Crystal; Symmetry; System; Functional; Remark; Result
NiAs-type PtSn; P6₃/mmc; -; DFT (LDA); -; "density of states within about 0.2 eV of the Fermi energy 0.371 states/eV per atom; avg. Fermi velocity v_F 9.556 10⁵ m/s"
PtCuAl4; Cmme; (110) surface, 6.6 Å film; r2SCAN+rVV10; doubtful: it includes the strain energy of another functional's geometry; specific surface energy 1.37 J/m²
Si3GeO8; C2; -; MACE-MPA-0 (machine-learned potential); -; volume per atom 15.7 Å³ per atom
ordered Mg₀.₅Cd₀.₂₅Zn₀.₂₅O; P3m1; (112̄0) slab, 5.0 Å slab; DFT-PBE; -; specific surface energy 0.97 J/m²